First-principles data

When Er on Mo's site in 3R-MoS2 (space group R3m) is calculated with r²SCAN+rVV10, the erbium Bader net charge at a total defect charge of -1 is 1.67 e, the erbium Bader net charge at a total defect charge of -2 is 1.65 e and the erbium Bader net charge at a total defect charge of -3 is 1.62 e.